DFT results

Calculations on B1 InN with GFN1-xTB (tight binding) yield a bulk modulus of 126 GPa. As measured, it has a bulk modulus of 170 GPa (rocksalt).